ordered Ga0.8Al0.2P [I-4m2], (100)-oriented surface, 3.9 Å slab; DFT (r2SCAN); conduction band minimum below the vacuum level: 3.71 eV
WSeTe [P6_3mc], atomically thin sheet, N = 3 layers; HSE03 (remark: doubtful); conduction band minimum below the vacuum level: 3.23 eV
Mg3SSe2 [I-4m2], (100)-oriented surface, 4.1 Å slab; PBE+D3(BJ); conduction band minimum below the vacuum level: 2.90 eV
MoTeSe, atomically thin sheet; SCAN (remark: doubtful); conduction band minimum below the vacuum level: 3.99 eV
ordered W0.5Mo0.5S2 [Pmmn], atomically thin sheet, N = 3 layers; DFT (LDA); conduction band minimum below the vacuum level: 4.26 eV
BaZnF4 [Cmc2_1], (110)-oriented surface, 4.0 Å slab; DFT (r2SCAN); conduction band minimum below the vacuum level: 1.51 eV
ZnCl2 [R-3m], atomically thin sheet, N = 3 layers; HSE06@PBE; conduction band minimum below the vacuum level: 3.09 eV
InGaAlAs3 [P3m1], (11-20)-oriented surface, 4.1 Å slab; DFT-PBEsol; conduction band minimum below the vacuum level: 3.72 eV
InGaO3 [R-3], (0001)-oriented surface, 9.4 Å slab; PBE+D3(BJ); conduction band minimum below the vacuum level: 4.53 eV
CrSBr [Pmmn], atomically thin sheet, 1 ML; rev-vdW-DF2; conduction band minimum below the vacuum level: 5.50 eV
HfO2 [P2_12_12], (010)-oriented surface, 5.1 Å slab; DFT (LDA); conduction band minimum below the vacuum level: 2.17 eV; vs lab value: HfO2 (phase not stated): electron affinity 2.7 eV
ZrPtSe4 [P2/m], atomically thin sheet, N = 4 layers; DFT (LDA) (remark: doubtful: the cells may differ in a second way, such as a distortion that only some of them made, so their differences needn't come from the stated change); conduction band minimum below the vacuum level: 5.21 eV
MnZnSe2 [P3m1], (11-20) surface, 6.1 Å film; DFT-PBEsol; conduction band minimum below the vacuum level: 4.62 eV
ordered In0.5Ga0.5N [P3m1], (11-20)-oriented surface, 6.6 Å slab; HSE06@PBE; conduction band minimum below the vacuum level: 4.24 eV
MnBi2Te4 [R-3m], sheet, 1 layer; DFT (LDA); conduction band minimum below the vacuum level: 4.18 eV
corundum-type In2O3, (10-11)-oriented surface, 9.2 Å slab; optB88-vdW; conduction band minimum below the vacuum level: 6.03 eV; vs lab value: In2O3 (Ia-3): electron affinity 4.45 eV
Zn2SeTe [P3m1], (11-20) surface, 10.3 Å film; DFT-PBE; conduction band minimum below the vacuum level: 3.62 eV
SiO2 [Cc], (010)-oriented surface, 8.7 Å slab; DFT-PBEsol; conduction band minimum below the vacuum level: 4.88 eV; vs lab value: SiO2 (phase not stated): electron affinity 0.9 eV
PbFCl-type BaFCl, (100)-oriented surface, 10.9 Å slab; DFT-PBEsol; conduction band minimum below the vacuum level: 1.09 eV
Pd3P2S8 [P-3m1], atomically thin sheet, N = 3 layers; vdW-DF; conduction band minimum below the vacuum level: 4.62 eV
ZrO2 [P4_2/nmc], (100)-oriented surface, 5.4 Å slab; DFT-PBE; conduction band minimum below the vacuum level: 2.30 eV; vs lab value: ZrO2 (phase not stated): electron affinity 2.5 eV
BAlN2, (11-20)-oriented slab, roughly 9 angstroms thick, using the ordered phase's crystallographic axes; AM05 (remark: doubtful); conduction band minimum below the vacuum level: 3.15 eV
roquesite (CuInS2), (110)-oriented surface, 9.9 Å slab; DFT (r2SCAN); conduction band minimum below the vacuum level: 4.40 eV; vs lab value: CuInS2 (chalcopyrite, I-42d): electron affinity 4.04 eV
YNbO4 [P2/c], (001)-oriented surface, 13.1 Å slab; DFT-PBE; conduction band minimum below the vacuum level: 3.65 eV
GaTe, neutral Ga-on-Te antisite in a sheet, 36-atom cell; hybrid DFT (HSE06) (remark: doubtful); conduction band minimum below the vacuum level: 4.66 eV
diamond cubic Si, (111)-oriented surface, 9.4 Å slab, dangling bonds saturated with H; DFT-PBEsol; conduction band minimum below the vacuum level: 3.78 eV
ZrSiO4 [I4_1/amd], (110)-oriented surface, 4.7 Å slab; PBE0@PBE; conduction band minimum below the vacuum level: 2.72 eV
CaCdBr4 [P2/m], atomically thin sheet, N = 3 layers; PBE+D3; conduction band minimum below the vacuum level: 4.17 eV
GaBP2 [P3m1], (11-20) surface, 3.5 Å film; HSE06@PBE; conduction band minimum below the vacuum level: 4.05 eV
AlGa2PAs2 [Imm2], (100)-oriented surface, 8.0 Å slab; revPBE; conduction band minimum below the vacuum level: 3.94 eV
ilmenite-type ZnTiO3 [R-3], (0001) surface, 14.1 Å film; DFT-PBE; conduction band minimum below the vacuum level: 3.23 eV
TaWN2 [P3m1], (11-20)-oriented surface, 6.1 Å slab; DFT-PBE; conduction band minimum below the vacuum level: 3.86 eV